Simulation summary

With r²SCAN+rVV10//rev-vdW-DF2, we obtain for the dissociation step *CH3C(C)C(CC)CHCHCC → *CCCHCHCCC + *CH3CC on the (0001) facet of Ru (remark: the same calculation in rev-vdW-DF2 missed its lab check) an Ea from the adsorbed reactant of 1.16 eV.